Simulation summary

Within scalar-relativistic ωB97M-V, an isolated pair of neutral Ge and Hf atoms (lowest electronic state found, relative to the separate atoms) (remark: not checked against measurements; lacks spin-orbit coupling, which matters here) is found to have an interaction energy (1 Å apart) of 175.8 eV, an interaction energy (1.1 Å apart) of 111.7 eV, an interaction energy (1.2 Å apart) of 71.26 eV, an interaction energy (1.3 Å apart) of 45.64 eV, an interaction energy (1.4 Å apart) of 29.05 eV and an interaction energy (1.5 Å apart) of 18.27 eV.